r2SCAN predicts that tetragonal Ag4Sc3Ca (P4/mmm, no. 123) has a states at the Fermi level per eV per atom of its element (Ca 3d) of 0.43, a states at the Fermi level per eV per atom of its element (Sc 3d) of 1.12 and a states at the Fermi level per eV per atom of its element (Ag 4d) of 0.061.
r2SCAN gives orthorhombic WPuB4 (Pbam, no. 55) a states at the Fermi level per eV per atom of its element (Pu 6d) of 0.098, a states at the Fermi level per eV per atom of its element (Pu 5f) of 1.82, a states at the Fermi level per eV per atom of its element (W 5d) of 0.21 and a states at the Fermi level per eV per atom of its element (B 2p) of 0.046.
r2SCAN gives tetragonal Fe5NbZr2B2 (P4/mbm, no. 127) a states at the Fermi level per eV per atom of its element (Zr 4d) of 0.16, a states at the Fermi level per eV per atom of its element (Nb 4d) of 0.16, a states at the Fermi level per eV per atom of its element (Fe 3d) of 0.49 and a states at the Fermi level per eV per atom of its element (B 2p) of 0.092.
r2SCAN gives tetragonal ZnAuTa (P4/nmm, no. 129) a states at the Fermi level per eV per atom of its element (Ta 5d) of 0.63, a states at the Fermi level per eV per atom of its element (Au 5d) of 0.074 and a states at the Fermi level per eV per atom of its element (Zn 3d) of 0.004.